DFT results

NiCu4Ge in P21/m, no. 11 (slab: large) was studied in r2SCAN meta-GGA (remark: −1.30 eV and −1.24 eV on other faces), where its chlorine adsorption energy calculated with the r²SCAN functional equals -0.87 eV.